Calculated properties

1. ordered AgTa0.5Nb0.5O3 (space group R3, no. 146), +4.5% biaxial strain in the (0001) plane: DFT-PBEsol (remark: doubtful) me* 0.75 mₑ
2. GePSe3 (space group C2/m, no. 12): DFT-PBE me* 0.20 mₑ
3. Sr2HgCrS4 (space group P4/mmm, no. 123): DFT-PBEsol (remark: doubtful) me* 0.52 mₑ
4. NaBiTi2O6 (space group R3): DFT-PBEsol (remark: doubtful) me* 1.61 mₑ
5. cubic CsGeCl3: AM05 me* 0.16 mₑ
6. ordered MgS0.25Se0.25Te0.5 (space group P4/mmm, no. 123): DFT-PBE me* 0.25 mₑ
7. TiSi2O6 (space group C2), -1% uniaxial strain along [010]: DFT-PBEsol (remark: doubtful) me* 6.23 mₑ
8. CdMg4SSe4 (space group Imm2): DFT-PBEsol me* 0.18 mₑ
9. Ta2O5 (space group Cmmm, no. 65), +0.8% uniaxial strain along [100]: GLLB-SC (remark: doubtful) me* 0.54 mₑ
10. Rb2AgSbCl6 (space group Fm-3m, no. 225), +2.4% biaxial strain in the (111) plane: DFT (LDA) me* 0.35 mₑ
11. ordered W0.5Mo0.5Se1.75Te0.25 (space group P3m1, no. 156): rev-vdW-DF2 (remark: doubtful) me* 0.62 mₑ
12. ordered GaP0.5As0.5 (space group Pmn2_1, no. 31): DFT-PBEsol me* 0.07 mₑ